First-principles data

formula  symmetry  system  theory  remark  result
wurtzite AlN  -  Tc atom occupying an Al lattice site (Tc_Al), spin magnetic moments of 0 and 1 μB in charge states 0 and -1, respectively, metastable in charge state -1  HSE06 hybrid DFT  -  mass-weighted atomic displacement between the relaxed 0 and -1 charge states 1.25 amu^½ Å; max. atomic displacement, 0/-1 0.15 angstrom
diamond cubic Si  -  complex of a substitutional Sn dopant and a N interstitial (Sn_Si–N_i), overall spin moment 0 μB when the defect charge is +1, 1 μB when it is 0  HSE06 hybrid DFT  -  mass-weighted atomic displacement between the relaxed +1 and 0 charge states 1.55 amu^½ Å; max. atomic displacement, +1/0 0.08 angstrom
3C-SiC  -  Cl atom occupying a C lattice site (Cl_C), overall spin moment 1 μB when the defect charge is +2, 0 μB when it is +1  HISS  -  mass-weighted atomic displacement between the relaxed +2 and +1 charge states 0.28 amu^½ Å; max. atomic displacement, +2/+1 0.02 angstrom
monoclinic HfO2  P2_1/c, No. 14  complex of a Sn atom occupying a Hf lattice site and a H interstitial (Sn_Hf–H_i), spin magnetic moments of 1 and 0 μB in charge states 0 and -1, respectively, metastable in charge state -1  r2SCAN meta-GGA  one charge is never the lowest (negative U)  mass-weighted atomic displacement between the relaxed 0 and -1 charge states 1.92 amu^½ Å; max. atomic displacement, 0/-1 0.17 angstrom
wurtzite GaN  P6_3mc, No. 186  complex of a Ge atom occupying a Ga lattice site and the N self-interstitial (Ge_Ga–N_i), overall spin moment 1 μB when the defect charge is +1, 0 μB when it is 0  HISS  -  mass-weighted atomic displacement between the relaxed +1 and 0 charge states 1.83 amu^½ Å; max. atomic displacement, +1/0 0.18 angstrom
bixbyite In2O3  Ia-3  Re on In's site, on the In site with 6 O neighbours at a mean 2.19 Å, net spin 0 μB at charge +4 and 1 μB at charge +3  DD-r2SCAN  -  mass-weighted atomic displacement between the relaxed +4 and +3 charge states 1.74 amu^½ Å; max. atomic displacement, +4/+3 0.10 angstrom
β-Si3N4  -  complex of a Ti atom occupying a Si lattice site and a N vacancy (Ti_Si–V_N), N site, CN = 3 (Si), d_avg = 1.74 Å, M = 0 μB (q = -1), 1 μB (q = -2), metastable at q = -1  HISS  -  mass-weighted atomic displacement between the relaxed -1 and -2 charge states 0.91 amu^½ Å; max. atomic displacement, -1/-2 0.08 angstrom
rhombohedral LaAlO3  -  Mg atom occupying an Al lattice site (Mg_Al), overall spin moment 1 μB when the defect charge is 0, 0 μB when it is -1  HSE06 hybrid DFT  -  mass-weighted atomic displacement between the relaxed 0 and -1 charge states 2.58 amu^½ Å; max. atomic displacement, 0/-1 0.17 angstrom
HfZrO4  Pc, No. 7  Ge atom occupying a Hf lattice site (Ge_Hf), overall spin moment 1 μB when the defect charge is -1, 0 μB when it is -2  DD-r2SCAN  one charge is never the lowest (negative U)  mass-weighted atomic displacement between the relaxed -1 and -2 charge states 2.21 amu^½ Å; max. atomic displacement, -1/-2 0.16 angstrom
α-quartz SiO2  P3221  B on Si's site next to Ge on Si's site, net spin 2 μB at charge +1 and 1 μB at charge 0, in a metastable form at charge 0  r2SCAN meta-GGA  one charge would lose its carrier to a band  mass-weighted atomic displacement between the relaxed +1 and 0 charge states 2.05 amu^½ Å; max. atomic displacement, +1/0 0.20 angstrom
alpha-Al2O3  -  W interstitial (W_i), overall spin moment 2 μB when the defect charge is +2, 1 μB when it is +1  HSE06 hybrid DFT  -  mass-weighted atomic displacement between the relaxed +2 and +1 charge states 1.02 amu^½ Å; max. atomic displacement, +2/+1 0.07 angstrom
zinc blende GaAs  -  Ag atom occupying a Ga lattice site (Ag_Ga), overall spin moment 2 μB when the defect charge is 0, 1 μB when it is -1  HSE06 hybrid DFT  -  mass-weighted atomic displacement between the relaxed 0 and -1 charge states 2.05 amu^½ Å; max. atomic displacement, 0/-1 0.07 angstrom